DFT results

Formula & Symmetry & System & Functional & Remark & Result \\
\hline
Sr$_3$Nb$_2$O$_7$ & I4/mmm, No. 139 & neutral V$_\text{O}$ center (site 1 of 3), 24-atom supercell & r²SCAN+D3(BJ)-ATM & - & DOS near E$_F$ (about ±0.4 eV) 0.421 states/eV per atom \\
Au5In & P4/mmm & Ag substituting for Au (next to 9 Au and 1 In), 1 in 20 & mBEEF & - & DOS near E$_F$ (about ±0.4 eV) 0.322 states/eV per atom \\
Nb$_3$In & Pm$\bar{3}$n, No. 223 & Ta$_\text{Nb}$ center, 1 out of 24 & HSE06 hybrid DFT & doubtful: the cells may differ in a second way, such as a distortion that only some of them made, so their differences needn't come from the stated change & DOS near E$_F$ (about ±0.4 eV) 0.862 states/eV per atom \\
Zr$_2$MgTi$_5$Ru$_4$ & I4mm, No. 107 & two solute atoms near each other & DFT (PBEsol) & - & DOS near E$_F$ (about ±0.4 eV) 0.729 states/eV per atom; E$_{int}$ of the pair (< 0 for attraction) 0.245 eV \\